DFT results

Formula & Case & Method & Remark & Solution energy (taking up hexagonal La2O3 and HF and giving off monoclinic HfO2 and H2O) [eV per La] & Absolute change in vacuum-level offset upon doping [eV] \\
\hline
free-standing (101) slab of tetragonal (P42/nmc) HfO2 with 6 cation layers & indexed on a 3.6 × 3.6 × 5.2 Å cell, bare, doped with 1 La for Hf and 1 F for O per 45 Å² cell, dopants in the middle layers & r2SCAN+rVV10 & not checked against measurements; the doped film is only metastable & -0.645 & 0.29 \\